DFT results

Task: estimate the VASP (PBE) result for Au on Pd(100) at +2% strain, at 350 K and 0.1 ML/s.
Answer: energy barrier for adatom migration on a terrace 0.644 eV, migration barrier over a descending step 0.518 eV, base-10 logarithm of the areal density of islands in cm⁻² 12.73, relative exposed seed area (1 ML deposited) 3.34 % and fraction of atoms that exchange places with seed atoms 0.5 %

Q: What does VASP (PBE) give for Rh-on-Rh(100) growth (substrate temperature 530 K, deposition rate 0.02 ML/s)?
A: The energy barrier for adatom migration on a terrace is 0.800 eV, the migration barrier over a descending step is 1.03 eV, the base-10 logarithm of the areal density of islands in cm⁻² is 12.27, the relative exposed seed area (1 ML deposited) is 31.0 % and the fraction of atoms that exchange places with seed atoms is 0.0 %.

Q: What does VASP (PBE) give for Cu on Rh(100) (substrate temperature 450 K, deposition rate 0.05 ML/s)?
A: The energy barrier for adatom migration on a terrace is 0.561 eV, the base-10 logarithm of the areal density of islands in cm⁻² is 11.56, the relative exposed seed area (1 ML deposited) is 9.84 % and the fraction of atoms that exchange places with seed atoms is 0.0 %.

Task: estimate the VASP (PBE) result for the Cu/Pd(100) system at a strain of −2%, a growth temperature of 450 K and a deposition flux of 6.2 monolayers/s.
Answer: energy barrier for adatom migration on a terrace 0.631 eV, migration barrier over a descending step 0.490 eV, base-10 logarithm of the areal density of islands in cm⁻² 12.70, relative exposed seed area (1 ML deposited) 1.45 % and fraction of atoms that exchange places with seed atoms 0.0 %